Within r²SCAN+rVV10, a gain peak (mostly the symmetric C-H stretch of CH3 bonded to Si) in the infrared difference spectrum (after less before, reacting groups only, field normal to the surface, 20 cm-1 line width) of the step SiMe3Cl → SiMe3* + Cl* on clean (100) face of silicon with p(2×2)-ordered buckled dimers (simulation cell of 1.2 nm²) (remark: not checked against measurements; this method's intensities are noisy on Si and Ge, and weak ones by twofold or more; the product may have lower forms) is found to have a ΔIIR gained per cell (equal-height single line) of 1.5 km/mol. A gain peak (mostly the antisymmetric C-H stretch of CH3 bonded to O; the higher in wavenumber of 2 such) in the infrared difference spectrum (after less before, reacting groups only, field normal to the surface, 20 cm-1 line width) of the step O-H* + SiPh(OMe)3 → O-SiPh(OMe)2* + MeOH on OH-terminated amorphous SiO2 (4.1 OH nm⁻²) (simulation cell of 1.5 nm²) was studied in r²SCAN+rVV10 (remark: not checked against measurements; one small patch, and a learned potential made the glass; the product may have lower forms), where its ΔIIR gained per cell (equal-height single line) equals 20 km/mol.